Computed values

- Al3Ga3As4Sb2 (Cm): r2SCAN+D3(BJ) conduction-band effective mass 0.10 mₑ